compound  symmetry  theory  net moment [μB per atom]
molybdic oxide  I4₁/a, No. 88  r²SCAN  0.0